trigonal MgGeN<sub>2</sub> in #156, +1% biaxial strain in the (0001) plane, other dimensions held / DFT (PBE) / strain energy: 2.217 meV atom⁻¹ / mean biaxial stress (tension positive): 3.064 GPa
tetragonal Cd<sub>5</sub>S<sub>2</sub>Se<sub>2</sub>Te in #119, -0.75% biaxial strain in the (100) plane / DFT (PBEsol) / strain energy: 0.948 meV atom⁻¹ / mean biaxial stress (tension positive): -0.590 GPa
tetrataenite (NiFe), +3% biaxial strain in the (110) plane / PET-OMat-S (machine-learned potential) / strain energy: 10.80 meV atom⁻¹ / mean biaxial stress (tension positive): 4.823 GPa
monoclinic ScInGa<sub>2</sub>Al<sub>2</sub>N<sub>6</sub> in #8, -0.5% biaxial strain in the (100) plane / r2SCAN meta-GGA / strain energy: 0.655 meV atom⁻¹ / mean biaxial stress (tension positive): -1.550 GPa
Au3CuNi2Sn2 in Amm2, -3.6% uniaxial strain along [100], other dimensions held / PET-OMat-S (machine-learned potential) / strain energy: 12.40 meV atom⁻¹ / uniaxial stress (tension positive): -6.667 GPa
monoclinic Ge<sub>3</sub>Si<sub>5</sub>C<sub>4</sub> in #6, +2.4% biaxial strain in the (100) plane, other dimensions held / MACE-MPA-0 (machine-learned potential) (remark: doubtful: it relaxed to a cell whose proportions differ from the given one's by over 8%) / strain energy: 11.55 meV atom⁻¹ / mean biaxial stress (tension positive): 5.228 GPa
HgCd2S2Se in P3m1, +1.5% shear strain between [0001] and [11-20] / CHGNet 0.3.0 (machine-learned potential) / strain energy: 0.118 meV atom⁻¹ / tangential stress: 0.090 GPa
SrHfSb2Te2 in P4mm, -2.25% biaxial strain in the (100) plane / DFT (PBEsol) (remark: doubtful) / strain energy: 6.525 meV atom⁻¹